Simulation summary

B3LYP-D4/C-PCM with no outer waters predicts that [Co(C$_{2}$H$_{5}$O$_{7}$P$_{2}$)(H$_{2}$O)$_{4}$]⁻(aq) (octahedral, quartet, ligand bound by 2 phosphoryl O, protonated at alcohol O and phosphoryl O; ligand, in any protonation state: 1-hydroxyethane-1,1-diphosphonate) has a shortest bond length from Co to the ligand's phosphoryl O of 2.047 Å, a longest bond length from Co to the ligand's phosphoryl O of 2.104 Å, a shortest bond length from Co to water of 2.151 Å and a longest bond length from Co to water of 2.169 Å.